DFT results

Calculations on IrRh2Te3S6 (space group C2/m) with r2SCAN (remark: doubtful: the cell and its end members may not have kept one structure) yield a mixing energy relative to RhTeS2 and IrTeS2 in the R-3m structure of -0.259 meV/atom.